Calculated properties

When monoclinic AlInAu₂S₂Se₂ (#5) is calculated with HSE06, the calculated bandgap energy is 2.37 eV. When orthorhombic Li₂H₄O₂BrI (#25) (+1% uniaxial strain along [001], other dimensions held) is calculated with HSE06, the calculated minimum direct band gap is 4.873 eV. When orthorhombic Ag-Cu-Al compound Ag₂CuAl (#47) is calculated with PET-OMAD-S (machine-learned potential), the G_VRH is 31.47 GPa, the Young's modulus (Voigt–Reuss–Hill average) is 86.61 GPa, the Poisson's ratio (Voigt–Reuss–Hill average) is 0.376, the longitudinal sound speed in the polycrystalline material is 4.306 km/s, the transverse wave speed cT in a polycrystalline solid is 1.919 km/s and the Debye temperature from elastic constants is 262.1 K. We ran PBEsol on MoAs (P-6m2) and found that its single-crystal elastic constant C13 is 157.5 GPa, its single-crystal elastic constant C33 is 419.9 GPa, its single-crystal elastic constant C44 is 162.0 GPa, its Poisson's ratio (Voigt–Reuss–Hill average) is 0.260, its longitudinal sound speed in the polycrystalline material is 6.320 km/s and its transverse wave speed cT in a polycrystalline solid is 3.602 km/s. We ran r2SCAN on monoclinic Al₂Si₂O₇ (#12) (remark: without LO-TO splitting) and found that its highest Γ-point phonon frequency is 1276 cm⁻¹. When monoclinic Mo-W-Ru-Ni compound Mo₂WRu₃Ni₆ (#12) (-1.2% biaxial strain in the (001) plane) is calculated with HISS, the N(E) within ~0.4 eV of EF is 0.484 states/eV per atom, the ΔE vs. the undeformed cell is 6.587 meV/atom and the mean in-plane stress σ∥ (positive = tensile) is -7.507 GPa. When rhombohedral cesium iridium selenide CsIrSe₂ (#166) is calculated with PBEsol (remark: without LO-TO splitting), the highest Γ-point phonon frequency is 218 cm⁻¹. When orthorhombic scandium nickel germanide Sc₂Ni₂Ge (#71) (+3% biaxial strain in the (010) plane) is calculated with HSE03, the N(E) within ~0.2 eV of EF is 0.486 states/eV per atom, the ΔE vs. the undeformed cell is 18.87 meV/atom and the mean in-plane stress σ∥ (positive = tensile) is 6.269 GPa.